{"formula": "AuLa", "sg": "Cmcm", "case": "-0.5% biaxial strain parallel to (001)", "xc": "PET-OMat-S (machine-learned potential)", "energy relative to the unstrained cell [meV/atom]": 0.380, "mean in-plane stress, positive in tension [GPa]": -0.444}